First-principles data

We ran LAK + Landauer transport on the asymmetric 52.2° grain boundary (3 -4 0)/(2 -11 10) (Σ75) in bcc Nb (remark: the same calculation in r2SCAN missed its lab check; may depend on the cell's size) and found that its Sharvin-corrected specific resistance is 0.687 fΩ m², its average reflection probability R is 55.9 % and its areal Landauer conductance is 0.8141 ×10¹⁵ S/m². When the Σ29 (520)[001] symmetric tilt grain boundary in fcc Al is calculated with PBEsol + Landauer transport (remark: the same calculation in r2SCAN missed its lab check), the Sharvin-corrected specific resistance is 0.332 fΩ m², the average reflection probability R is 33.4 % and the areal Landauer conductance is 1.006 ×10¹⁵ S/m². We ran LAK + Landauer transport on the Al-terminated θ-CuAl2(110) / L12 Al3Sc(111) junction (stack given from the bottom up, 4/3 in-plane cell matching, maximum strain 2.1%, parallel close-packed rows) (remark: the same calculation in r2SCAN missed its lab check on sharp joins of pure metals; an idealized interface) and found that its Sharvin-corrected specific resistance is 1.84 fΩ m², its avg. electron reflectance as seen from the bottom CuAl2 side is 65.8 %, its mean backscattering probability for electrons from the upper Al3Sc is 45.1 % and its areal Landauer conductance is 0.3021 ×10¹⁵ S/m². When the Os2Al3-type Ru2Al3(110) / 7 atomic planes of Ta-terminated rock-salt TaN(111) / Os2Al3-type Ru2Al3(110) junction (listed from the bottom up, matched at 4:15:4 surface cells, strained by up to 3.2%, each crystal's close-packed rows turned from the last one's by 11° then 11°) is calculated with PBEsol + Landauer transport (remark: the same calculation in r2SCAN missed its lab check on sharp joins of pure metals; an idealized interface), the Sharvin-corrected specific resistance is 4.40 fΩ m², the average reflection probability R is 69.6 % and the areal Landauer conductance is 0.1581 ×10¹⁵ S/m². We ran PBEsol + Landauer transport on the fcc Rh(111) / 1 atomic plane of bcc Ta(110) / fcc Rh(111) junction (lowest layer named first, shared in-plane supercell holding 11:9:11 surface cells, peak strain 0.4%, angle between close-packed rows across the lower interface 5°, across the upper 5°, metal on the two sides in twinned orientations) (remark: the same calculation in r2SCAN missed its lab check on sharp joins of pure metals; an idealized interface) and found that its Sharvin-corrected specific resistance is 0.946 fΩ m², its average reflection probability R is 67.5 % and its areal Landauer conductance is 0.7133 ×10¹⁵ S/m². When the Σ5 (210)[001] symmetric tilt grain boundary in bcc W is calculated with PBEsol+SOC + Landauer transport (remark: the same calculation in r2SCAN missed its lab check), the Sharvin-corrected specific resistance is 1.59 fΩ m², the average reflection probability R is 55.8 % and the areal Landauer conductance is 0.3503 ×10¹⁵ S/m². We ran r2SCAN + Landauer transport on the Σ31 (651)[-111] symmetric tilt grain boundary in bcc Ta (remark: this method missed its lab check; may depend on the cell's size) and found that its Sharvin-corrected specific resistance is 0.526 fΩ m², its average reflection probability R is 47.4 % and its areal Landauer conductance is 0.9018 ×10¹⁵ S/m². We ran LAK + Landauer transport on the bcc Mo(110) / 3 atomic planes of N-terminated rock-salt TiN(111) / bcc W(110) junction (listed from the bottom up, matched at 10:9:10 surface cells, strained by up to 1.1%, close-packed rows parallel) (remark: the same calculation in r2SCAN missed its lab check on sharp joins of pure metals; an idealized interface) and found that its Sharvin-corrected specific resistance is 2.64 fΩ m², its mean probability of electron backscattering into the lower Mo for incidence from that side is 76.1 %, its ⟨R⟩ for electrons impinging from the top W lead is 63.2 % and its areal Landauer conductance is 0.2635 ×10¹⁵ S/m². When the Σ21 (4-21)[11-2] symmetric tilt grain boundary in fluorite CoSi2 is calculated with r2SCAN + Landauer transport (remark: this method missed its lab check on pure metals' clean boundaries; may depend on the cell's size), the Sharvin-corrected specific resistance is 1.72 fΩ m², the average reflection probability R is 58.0 % and the areal Landauer conductance is 0.3376 ×10¹⁵ S/m². When the 1/2[1 -1 1] APB on the (3 1 0) plane of CsCl-type ScAl is calculated with LAK + Landauer transport (remark: the same calculation in r2SCAN missed its lab check on pure metals' clean boundaries; without spin, though a magnetic state lies lower; may not be converged), the Sharvin-corrected specific resistance is 2.67 fΩ m², the average reflection probability R is 49.9 % and the areal Landauer conductance is 0.1869 ×10¹⁵ S/m². When the (22-41) twin boundary in WC-type WC is calculated with PBEsol+SOC + Landauer transport (remark: the same calculation in r2SCAN missed its lab check on pure metals' clean boundaries), the Sharvin-corrected specific resistance is 11.4 fΩ m², the average reflection probability R is 75.8 % and the areal Landauer conductance is 0.06654 ×10¹⁵ S/m². We ran LAK + Landauer transport on the rock-salt ZrN(001) / hcp Ru(0001) junction (listed from the bottom up, matched at 3:5 surface cells, strained by up to 1.1%, each crystal's close-packed rows turned from the last one's by 14°) (remark: the same calculation in r2SCAN missed its lab check on sharp joins of pure metals; an idealized interface) and found that its Sharvin-corrected specific resistance is 2.33 fΩ m², its avg. electron reflectance as seen from the bottom ZrN side is 69.5 %, its ⟨R⟩ for electrons impinging from the top Ru lead is 80.9 % and its areal Landauer conductance is 0.3232 ×10¹⁵ S/m². When the C11b MoSi2(110) / Si-terminated fluorite NiSi2(111) junction (stack given from the bottom up, 3/4 in-plane cell matching, maximum strain 1.5%, parallel close-packed rows) is calculated with LAK + Landauer transport (remark: the same calculation in r2SCAN missed its lab check on sharp joins of pure metals; an idealized interface; sensitive to the cell, as the crystal has few channels; a lower structure may exist), the Sharvin-corrected specific resistance is 12.0 fΩ m², the avg. electron reflectance as seen from the bottom MoSi2 side is 45.6 %, the mean backscattering probability for electrons from the upper NiSi2 is 89.2 % and the areal Landauer conductance is 0.05609 ×10¹⁵ S/m². We ran r2SCAN + Landauer transport on the Σ7 (111) twist grain boundary in fcc Ir (remark: this method missed its lab check) and found that its Sharvin-corrected specific resistance is 0.490 fΩ m², its average reflection probability R is 48.1 % and its areal Landauer conductance is 0.9817 ×10¹⁵ S/m². When fcc-Rh(111)/B/fcc-Rh(111) with an interfacial B areal density of 12.4 nm⁻² (bottom layer first, close-packed rows kept parallel, leads in twinned orientation) is calculated with LAK + Landauer transport (remark: the same calculation in r2SCAN missed its lab check on sharp joins of pure metals; an idealized interface), the Sharvin-corrected specific resistance is 0.787 fΩ m², the average reflection probability R is 63.6 % and the areal Landauer conductance is 0.8075 ×10¹⁵ S/m². We ran LAK + Landauer transport on the (201) twin–matrix interface in NiSi (structure type MnP) (remark: the same calculation in r2SCAN missed its lab check on pure metals' clean boundaries) and found that its Sharvin-corrected specific resistance is 1.25 fΩ m², its average reflection probability R is 44.4 % and its areal Landauer conductance is 0.3564 ×10¹⁵ S/m². When the Σ17 (530)[001] symmetric tilt grain boundary in bcc Mo is calculated with PBEsol + Landauer transport (remark: the same calculation in r2SCAN missed its lab check), the Sharvin-corrected specific resistance is 0.815 fΩ m², the average reflection probability R is 50.2 % and the areal Landauer conductance is 0.6157 ×10¹⁵ S/m². When the interface between bcc Mo(110) and fcc Cu(111) containing 7.8 nitrogen atoms per square nanometer (stack order bottom → top, 11:14 coincidence-lattice match, strained by at most 1.7%, twist angle 4° between consecutive crystals' close-packed rows) is calculated with LAK + Landauer transport (remark: the same calculation in r2SCAN missed its lab check on sharp joins of pure metals; an idealized interface), the Sharvin-corrected specific resistance is 1.11 fΩ m², the mean probability of electron backscattering into the lower Mo for incidence from that side is 55.0 %, the ⟨R⟩ for electrons impinging from the top Cu lead is 55.6 % and the areal Landauer conductance is 0.4958 ×10¹⁵ S/m². We ran LAK + Landauer transport on the Σ27 (115)[1-10] symmetric tilt grain boundary in CsCl-type NiAl (remark: the same calculation in r2SCAN missed its lab check on pure metals' clean boundaries) and found that its Sharvin-corrected specific resistance is 0.735 fΩ m², its average reflection probability R is 42.2 % and its areal Landauer conductance is 0.5736 ×10¹⁵ S/m². When the [1-10] symmetric tilt boundary Σ11(113) in FCC Au is calculated with LAK + Landauer transport (remark: the same calculation in r2SCAN missed its lab check), the Sharvin-corrected specific resistance is 0.0627 fΩ m², the average reflection probability R is 5.22 % and the areal Landauer conductance is 0.8321 ×10¹⁵ S/m². When the asymmetric 50.1° grain boundary (2 -3 0)/(-2 8 -7) (Σ39) in fcc Cu is calculated with LAK + Landauer transport (remark: the same calculation in r2SCAN missed its lab check; a lower structure may exist; a form of nearly equal energy has another resistance), the Sharvin-corrected specific resistance is 0.235 fΩ m², the average reflection probability R is 21.4 % and the areal Landauer conductance is 0.9121 ×10¹⁵ S/m². We ran r2SCAN + Landauer transport on the fcc Cu(111)/hcp Ti(0001) (2 atomic layers)/fcc Cu(111) stack (lowest layer named first, shared in-plane supercell holding 4:3:4 surface cells, peak strain 0.4%, angle between close-packed rows across the lower interface 30°, across the upper 30°, metal on the two sides in twinned orientations) (remark: this method missed its lab check on sharp joins of pure metals; an idealized interface; a lower structure may exist) and found that its Sharvin-corrected specific resistance is 3.03 fΩ m², its average reflection probability R is 77.2 % and its areal Landauer conductance is 0.2550 ×10¹⁵ S/m². We ran r2SCAN + Landauer transport on the fcc-Cu(111)/melt-quenched-TiN/fcc-Cu(111) stack with a barrier of about 15 Å (mean of 3 small samples, listed from the bottom up, close-packed rows parallel, the two leads twinned) (remark: this method missed its lab check on sharp joins of pure metals; a learned potential made the glass; the film is partly ordered) and found that its Sharvin-corrected specific resistance is 5.34 fΩ m². When the hcp Ru(10-10) / 15.6 O atoms per nm² / hcp Ru(10-10) junction (listed from the bottom up, close-packed rows parallel) is calculated with PBEsol + Landauer transport (remark: the same calculation in r2SCAN missed its lab check on sharp joins of pure metals; an idealized interface), the Sharvin-corrected specific resistance is 1.31 fΩ m², the average reflection probability R is 64.9 % and the areal Landauer conductance is 0.4939 ×10¹⁵ S/m².